Simulation summary

When an adatom of hydrogen on the RuAl(100) surface terminated by aluminum atoms (lowest-energy site at a coverage of 1.4 H/nm²) is calculated with rev-vdW-DF2, the height of H above the clean surface's top atoms is 1.92 Å, the distance from H to the nearest Al is 1.62 Å and the Bader charge of H is -0.74 e. We ran rev-vdW-DF2 on hydrogen interstitial in the subsurface region of Mo(110) (least tightly bound of 6 adsorbed H per cell (10.7 per nm²), incorporated at its most favorable site 2.15 to 4.3 Å into the slab, with the others kept on the surface) and found that its height of H above the clean surface's top atoms is -3.23 Å, its distance from H to the nearest Mo is 1.84 Å, its distance from H to the nearest other H of the layer is 4.80 Å and its Bader charge of H is -0.48 e.